Calculated properties

CsPuCO5 (P63/mmc); HSE06 hybrid DFT; maximum spin magnetic moment on a single atom: 3.264 μ_B
MoCo3Si4 (R3); MACE-MPA-0 (machine-learned potential); Voigt–Reuss–Hill shear modulus: 103.8 GPa; Young's modulus (Voigt–Reuss–Hill average): 266.2 GPa; elastic tensor component C11: 324.4 GPa; elastic tensor component C12: 126.8 GPa; elastic tensor component C13: 140.2 GPa; elastic tensor component C33: 383.8 GPa
Rb2CuTlF6 (Fm-3m); DFT (PBEsol); average volume per atom: 16.3 Å^3/atom
KNbS2 (P-6m2); r2SCAN meta-GGA; elastic-constant Debye temperature TD: 422.1 K
Pt2Pd3Ni3 (Pmmm); SevenNet-l3i5 (machine-learned potential); min. optical phonon freq. at Γ (imag. as negative): 90.77 cm⁻¹
TaRu7 (Fm-3m); DFT (PBEsol); average volume per atom: 13.8 Å^3/atom
AlAuB4 (P6/mmm); DFT (PBEsol); ΔHf: 0.24 eV/atom
ordered ZnSiAs1.5Sb0.5 (C2); DFT (PBEsol); vt (polycrystal): 2.876 km/s; elastic-constant Debye temperature TD: 335.9 K
TlTaF6 (R-3m); OFR2; harmonic mean of the directional hole effective masses: 1.563 m₀
YNi2TaO6 (R3), on the lattice of ScNi2TaO6; DFT (PBEsol); elastic tensor component C33: 241.2 GPa; elastic tensor component C44: 73.05 GPa; maximum spin magnetic moment on a single atom: 1.321 μ_B; Poisson's ratio (Voigt–Reuss–Hill average): 0.372; longitudinal sound speed in the polycrystalline material: 6.046 km/s; vt (polycrystal): 2.726 km/s
LiSc2BiO6 (R3), R3 configuration, 12% heteroatomic pairs; r2SCAN meta-GGA; conduction-band effective mass: 0.51 m₀
Ba2AlNbO6 (Fm-3m), ε_biax = +2% in the (111) plane; mBEEF (remark: doubtful: the result may have an error that comes from the set-up or the analysis); conduction-band effective mass: 1.18 m₀
Sr2MgNbO6 (C2/m); vdW-DF-cx; computed band gap: 0.00 eV
HfV3O6 (R-3), (0001) in-plane biaxial strain of -2.4%, no out-of-plane cell relaxation; HSE06 hybrid DFT; computed band gap: 2.40 eV
Pb5SnTe6 (C2/m); DFT (PBEsol) (remark: doubtful); conduction-band effective mass: 0.11 m₀
Ga2AlP3 (Cm), P = 1 GPa; GLLB-SC; harmonic mean of the directional hole effective masses: 0.360 m₀
In2Al4As5P (P3m1); DFT (PBEsol) (remark: without LO-TO splitting); top zone-centre optical mode: 425 cm⁻¹
Ga4AlN3As2 (Cm); PET-OMAD-S (machine-learned potential) (remark: without LO-TO splitting); top zone-centre optical mode: 640 cm⁻¹
Cs2TlCl5 (I4mm); HSE06 hybrid DFT; ΔHf: -1.47 eV/atom
Ta3Nb2Fe (Cmmm), ferromagnetically ordered; DFT (PBEsol); ΔHf: -0.01 eV/atom
ordered In0.25Ga0.75Te0.5Se0.5 (Cm), -3% strain applied along the [010] axis; r2SCAN+D3(BJ); average volume per atom: 28.3 Å^3/atom
RbKZnSe (F-43m); DD-r2SCANH; computed band gap: 2.86 eV
K2Ag2TiS4 (P2), C222 configuration, 50% heteroatomic pairs; r2SCAN meta-GGA; average volume per atom: 24.2 Å^3/atom
ordered Ta2.5Nb2.5Mn (Pmmm); rSCAN; D(E) averaged from about 0.4 eV below to about 0.4 eV above EF: 0.984 states/eV per atom
H2Ca2O3 (P-3m1), -0.8% strain applied along the [11-20] axis; r2SCAN+rVV10; average strain perpendicular to the loading direction: 0.171 %
PdNi5Te6Se2 (R3m), +2% biaxial strain in the (0001) plane, other dimensions held; r2SCAN meta-GGA; mean nearest-neighbor separation: 2.498 Å; shortest bond length from Ni to its first coordination sphere: 2.368 Å; distance from nickel to the furthest atom in its first coordination sphere: 2.619 Å
VNi2Ge (P21/m); DFT (PBEsol); average volume per atom: 11.9 Å^3/atom
BeSnZnSe3 (P3m1); DFT (PBEsol); ΔHf: -0.37 eV/atom
SnIn2Se2Te2 (I-4m2); r2SCAN meta-GGA; average volume per atom: 29.2 Å^3/atom
HfZr3STe7 (P3m1), +0.8% biaxial strain in the (0001) plane; r2SCAN+D3(BJ); D(E) averaged from about 0.4 eV below to about 0.4 eV above EF: 0.241 states/eV per atom; strain energy Es: 1.115 meV/atom; average of the two in-plane principal stresses (tension taken as positive): 0.792 GPa
UNi2Ge2 (I4/mmm); rVV10; D(E) averaged from about 0.4 eV below to about 0.4 eV above EF: 1.304 states/eV per atom; maximum spin magnetic moment on a single atom: 2.089 μ_B
PdAl2 (Fm-3m); DFT (PBEsol); lattice parameter a: 5.895 Å; calculated density: 5.201 g cm⁻³; mean nearest-neighbor separation: 2.552 Å